Computed values

| Crystal | Case | Functional | Remark | Result |
|---|---|---|---|---|
| Ru(0001), with a quarter layer of O in hcp hollows (2×2) | surface Ru atom (bonded to H and 9 Ru, and to S of the adsorbate; 1.2 Å below the adsorbate-free surface's top heavy atom) beside reacted PhSH (split into C6H5S (on O and Ru) and H (on Ru)), coverage 0.99 per nm² | r²SCAN on r²SCAN+rVV10 geometries | other products may be lower | net Bader charge of the ruthenium atom in the ground state 0.16 e; Bader atomic charge q(Ru) in the core-hole final state, hole charge counted -0.16 e |
| 4H-SiC | O_i-O_i pair, 4H polytype, charge -1, spin 1/2, about C1 symmetry, nucleus: Si with 1 O at 1.81 Å and 4 C at 1.90 to 2.00 Å, 2.0 Å from the atom with the most spin | HSE06 hybrid DFT | this charge is never the stable one; the isotropic part lacks core polarization | ²⁹Si isotropic hyperfine coupling constant 11.4 MHz; anisotropic ²⁹Si hyperfine constant b (A∥ = a + 2b) -2.89 MHz |